Computed values

Task: estimate the ωB97M-V//ωB97X-D3(BJ) result for gaseous Mg(OMe) (name: methoxomagnesium).
Answer: positive-ion energy change on relaxing from the neutral's geometry -0.09 eV and anion relaxation energy (E_relaxed − E_neutral geometry) -0.07 eV

Task: estimate the ωB97M-V//ωB97X-D3(BJ) result for gaseous Ru(cod)(CO) (name: carbonyl(1,5-cyclooctadiene)ruthenium).
Answer: positive-ion energy change on relaxing from the neutral's geometry -0.62 eV and anion relaxation energy (E_relaxed − E_neutral geometry) -0.26 eV

Q: What does ωB97M-V//ωB97X-D3(BJ) give for gaseous TeBr2 (name: tellurium dibromide)?
A: The positive-ion energy change on relaxing from the neutral's geometry is -0.06 eV and the anion relaxation energy (E_relaxed − E_neutral geometry) is -1.51 eV.

Task: estimate the ωB97M-V//ωB97X-D3(BJ) result for gaseous Ga(OAc) (name: (acetato)gallium).
Answer: positive-ion energy change on relaxing from the neutral's geometry -0.29 eV

Q: What does ωB97M-V//ωB97X-D3(BJ) give for gaseous CF3O (name: trifluoromethoxy radical) (remark: DFT may falsely share the charge between the ion's pieces)?
A: The change in the cation's energy on relaxing from the neutral's geometry (the cation is much stretched) is -0.92 eV.

Task: estimate the ωB97M-V//ωB97X-D3(BJ) result for gaseous MoCl2Br3 (name: tribromodichloromolybdenum) (remark: a ground state's spin is unsure).
Answer: positive-ion energy change on relaxing from the neutral's geometry -0.11 eV

Q: What does ωB97M-V//ωB97X-D3(BJ) give for gaseous InMe2(StBu) (name: (tert-butanethiolato)dimethylindium)?
A: The positive-ion energy change on relaxing from the neutral's geometry is -0.55 eV.

Task: estimate the ωB97M-V//ωB97X-D3(BJ) result for gaseous BOCl (name: chlorooxoboron).
Answer: positive-ion energy change on relaxing from the neutral's geometry -0.32 eV